pyrite-type tin dioxide by revTPSS => harmonic mean of the directional hole effective masses 2.125 m₀
Li2O (Pnma) by LAK (remark: doubtful) => harmonic mean of the directional hole effective masses 1.619 m₀
Hf2SnS4Se2 (P3m1) by DFT-LDA (remark: doubtful: the gap is so narrow that the bands may be inverted) => harmonic mean of the directional hole effective masses 0.281 m₀
CsBiS2 (R3m) by TASK => harmonic mean of the directional hole effective masses 1.622 m₀
anti-La2O3-type magnesium nitride, +3% biaxial strain in the (11-20) plane by GGA-PBEsol => harmonic mean of the directional hole effective masses 0.360 m₀, strain energy 11.48 meV atom⁻¹, average in-plane stress (σ_xx + σ_yy)/2 (tensile > 0) 5.489 GPa
RbBe4As3 (P4/mmm), on the lattice of CsBe4As3 by AM05 => harmonic mean of the directional hole effective masses 0.250 m₀
SeS (selenium monosulfide) (P1) by r2SCAN+D3(BJ) (remark: doubtful: it relaxed to a cell whose proportions differ from the given one's by over 8%) => harmonic mean of the directional hole effective masses 0.566 m₀
KBa2O6Br (R-3) by r²SCAN (remark: doubtful) => harmonic mean of the directional hole effective masses 3.194 m₀
ZnMnF6 (P312) by GGA-PBEsol (remark: doubtful) => harmonic mean of the directional hole effective masses 5.714 m₀
LiBC4N4 (lithium tetracyanoborate) (P-43m) by r²SCAN (remark: doubtful) => harmonic mean of the directional hole effective masses 3.220 m₀
Ge2H8N2 (P21/c), at 2 GPa by HSE06+D3 (remark: doubtful: two programs disagree under rVV10) => harmonic mean of the directional hole effective masses 2.402 m₀
CsNa2VSe4 (I-42m) by GGA-PBEsol => harmonic mean of the directional hole effective masses 1.048 m₀
P2OS2 (C2/m) by r2SCAN+D4 => harmonic mean of the directional hole effective masses 1.188 m₀
SrPbCl6 (R-3m), on the lattice of SrPtCl6 by GGA-PBEsol (remark: doubtful) => harmonic mean of the directional hole effective masses 0.642 m₀
CdI3 (C2), +2.4% biaxial strain in the (100) plane by mBEEF => harmonic mean of the directional hole effective masses 1.814 m₀, median optical transition energy 5.319 eV
PbCd2SeTe2 (P3m1), at 0.5 GPa by r²SCAN => harmonic mean of the directional hole effective masses 0.362 m₀
H8TiAs2F6 (P-3m1) by SG4 (remark: doubtful) => harmonic mean of the directional hole effective masses 9.282 m₀
chalcopyrite AgAlS2 (I-42d), +4.5% shear strain between [110] and [001] by GLLB-SC (remark: doubtful) => harmonic mean of the directional hole effective masses 0.956 m₀
ordered Al0.5Ga0.5Te (Cm), -3% biaxial strain in the (001) plane by TM => harmonic mean of the directional hole effective masses 0.370 m₀
Bi2YS4Cl (C2/m) by r²SCAN => harmonic mean of the directional hole effective masses 0.856 m₀, Voigt–Reuss–Hill shear modulus 22.40 GPa, isotropic Young's modulus in the Voigt–Reuss–Hill (VRH) scheme 56.27 GPa, Poisson's ratio ν_H in the Hill approximation 0.256, v_L (polycrystal) 3.490 km/s
C18H12N4 (P-1), at 2 GPa by HSE06+D3 (remark: doubtful) => harmonic mean of the directional hole effective masses 0.607 m₀
Li2RaGeSe4 (I-42m), -1.6% uniaxial strain along [100] by GGA-PBEsol => harmonic mean of the directional hole effective masses 0.768 m₀, strain energy 0.931 meV atom⁻¹, uniaxial stress (+ tensile, − compressive) -0.704 GPa
SnPSe (Pnna), -2% biaxial strain in the (001) plane by r2SCAN+rVV10 => harmonic mean of the directional hole effective masses 0.558 m₀, strain energy 5.823 meV atom⁻¹, average in-plane stress (σ_xx + σ_yy)/2 (tensile > 0) -1.694 GPa
In2Ga2Al3P7 (R3m) by WC => harmonic mean of the directional hole effective masses 0.283 m₀